Task: estimate the HISS result for H_i-O_i in monoclinic HfO2 (P21/c, No. 14) (net spin 1 μB at charge -2 and 0 μB at charge -3, in a metastable form at charge -2) (remark: one charge is never the lowest (negative U); the pair isn't bound at some charges; such values missed their lab check).
Answer: free-to-bound emission linewidth at 0 K (electron capture in charge state -2) 0.76 eV

Task: estimate the HISS result for the point defect Si_La in hexagonal La2O3 (net spin 1 μB at charge 0 and 0 μB at charge -1, in a metastable form at charge 0) (remark: one charge is never the lowest (negative U); the host also self-traps holes; such values missed their lab check).
Answer: emission bandwidth at 0 K for hole capture by a center of charge -1 0.56 eV

Q: What does HSE06 give for B_Si-Si_N in β-Si3N4 (on the N site with 3 Si neighbours at a mean 1.73 Å, net spin 1 μB at charge +1 and 0 μB at charge 0) (remark: the same atoms are lower as another defect; such values missed their lab check)?
A: The free-to-bound emission linewidth at 0 K (electron capture in charge state +1) is 0.71 eV.

Task: estimate the HISS result for the point defect S_O in alpha-quartz GeO2 (net spin 1 μB at charge +1 and 0 μB at charge 0) (remark: the same atoms are lower as another defect; such values missed their lab check).
Answer: free-to-bound emission linewidth at 0 K (electron capture in charge state +1) 0.54 eV and emission bandwidth at 0 K for hole capture by a center of charge 0 0.52 eV

Task: estimate the r2SCAN result for Mg_Si-C_i in 4H-SiC (P63mc, No. 186) (on the quasi-cubic site of Si, net spin 1 μB at charge +1 and 0 μB at charge 0, in a metastable form at charge +1) (remark: one charge would lose its carrier to a band; such values missed their lab check).
Answer: free-to-bound emission linewidth at 0 K (electron capture in charge state +1) 0.34 eV

Task: estimate the r2SCAN result for the point defect Ir_Si in Si (net spin 1 μB at charge 0 and 0 μB at charge -1) (remark: one charge would lose its carrier to a band; such values missed their lab check).
Answer: emission bandwidth at 0 K for hole capture by a center of charge -1 0.10 eV

Task: estimate the HISS result for the point defect Ir_Zr in m-ZrO2 (net spin 1 μB at charge -2 and 0 μB at charge -3) (remark: one charge is never the lowest (negative U); the host also self-traps holes; such values missed their lab check).
Answer: emission bandwidth at 0 K for hole capture by a center of charge -3 0.47 eV

Task: estimate the DD-r2SCAN result for Zn_Ga-H_i in β-Ga2O3 (on the Ga site with 4 O neighbours at a mean 1.84 Å, net spin 1 μB at charge +1 and 0 μB at charge 0) (remark: such values missed their lab check).
Answer: free-to-bound emission linewidth at 0 K (electron capture in charge state +1) 0.60 eV

Q: What does HISS give for interstitial Cu in alpha-Al2O3 (R-3c) (net spin 1 μB at charge +2 and 0 μB at charge +1) (remark: such values missed their lab check)?
A: The free-to-bound emission linewidth at 0 K (electron capture in charge state +2) is 0.85 eV and the emission bandwidth at 0 K for hole capture by a center of charge +1 is 0.79 eV.

Task: estimate the r2SCAN result for the point defect Cr_B in BN (F-43m, No. 216) (net spin 4 μB at charge -1 and 5 μB at charge -2) (remark: such values missed their lab check).
Answer: emission bandwidth at 0 K for hole capture by a center of charge -2 0.52 eV

Task: estimate the r2SCAN result for the point defect C_O in ordered Hf0.5Zr0.5O2 (Pc, No. 7) (on the O site with 2 Hf + 2 Zr neighbours at a mean 2.19 Å, net spin 1 μB at charge -1 and 0 μB at charge -2) (remark: one charge is never the lowest (negative U); the host also self-traps holes; such values missed their lab check).
Answer: emission bandwidth at 0 K for hole capture by a center of charge -2 0.48 eV

Task: estimate the r2SCAN result for the point defect Fe_i in GaN (net spin 5 μB at charge +3 and 4 μB at charge +2) (remark: one charge would lose its carrier to a band; such values missed their lab check).
Answer: free-to-bound emission linewidth at 0 K (electron capture in charge state +3) 0.33 eV

Q: What does DD-r2SCAN give for the point defect Zn_Y in cubic Y2O3 (on the Y site with 6 O neighbours at a mean 2.28 Å, net spin 1 μB at charge 0 and 0 μB at charge -1) (remark: the same atoms are lower as another defect; the host also self-traps holes; such values missed their lab check)?
A: The emission bandwidth at 0 K for hole capture by a center of charge -1 is 0.49 eV.

Q: What does HSE06 give for the point defect V_O in MgO (net spin 0 μB at charge +2 and 1 μB at charge +1) (remark: such values missed their lab check)?
A: The free-to-bound emission linewidth at 0 K (electron capture in charge state +2) is 0.69 eV and the emission bandwidth at 0 K for hole capture by a center of charge +1 is 0.67 eV.

Q: What does HSE06 give for Ag on Ga's site in zinc-blende GaAs (F-43m) (net spin 2 μB at charge 0 and 1 μB at charge -1) (remark: such values missed their lab check)?
A: The free-to-bound emission linewidth at 0 K (electron capture in charge state 0) is 0.10 eV and the emission bandwidth at 0 K for hole capture by a center of charge -1 is 0.09 eV.

Task: estimate the HISS result for the point defect Cd_C in C (Fd-3m, No. 227) (net spin 1 μB at charge -1 and 0 μB at charge -2) (remark: such values missed their lab check).
Answer: free-to-bound emission linewidth at 0 K (electron capture in charge state -1) 0.20 eV and emission bandwidth at 0 K for hole capture by a center of charge -2 0.20 eV

Task: estimate the HISS result for P on Si's site next to a vacancy of Si in α-quartz SiO2 (P3221) (net spin 1 μB at charge -2 and 0 μB at charge -3, in a metastable form at charge -2) (remark: one charge is never the lowest (negative U); an unsure charge correction; such values missed their lab check).
Answer: free-to-bound emission linewidth at 0 K (electron capture in charge state -2) 0.61 eV and emission bandwidth at 0 K for hole capture by a center of charge -3 0.62 eV

Task: estimate the HSE06 result for the point defect Sb_Hf in hafnon (HfSiO4) (net spin 1 μB at charge -4 and 0 μB at charge -5) (remark: one charge is never the lowest (negative U); it has rearranged away from the named sites; an unsure charge correction; such values missed their lab check).
Answer: emission bandwidth at 0 K for hole capture by a center of charge -5 0.56 eV

Task: estimate the HISS result for the point defect Os_Al in AlN (net spin 1 μB at charge +2 and 0 μB at charge +1) (remark: such values missed their lab check).
Answer: free-to-bound emission linewidth at 0 K (electron capture in charge state +2) 0.51 eV and emission bandwidth at 0 K for hole capture by a center of charge +1 0.48 eV